compound	space group	functional	formation energy referenced to the R-3m phases of Mg3Sb2O8 and Mg3Nb2O8 [meV/atom]
Mg3NbO8Sb	R3m	OFR2	-1.331